Within GGA-PBEsol, a neutral Zr vacancy in Zr3RhCu2Al3 [P31m] (27-atom cell, from the pure elements) is found to have a formation energy E_f of 3.85 eV.
A neutral missing Nb atom (v_Nb) in Nb2W3Mo2 [R-3m] (28-atom cell, from the pure elements) was studied in r²SCAN, where its formation energy E_f equals 4.12 eV.
Within r2SCAN+D4, a neutral I antisite on the Br site (I_Br) in a sheet of Bi2O2BrI (24-atom cell, from the pure elements) is found to have a formation energy E_f of 0.46 eV.
A neutral N vacancy (next to 1 Mg and 5 Sc) in MgSc6HfN8 [C2/m] (48-atom cell, from the pure elements) was studied in GGA-PBEsol, where its formation energy E_f equals 3.23 eV.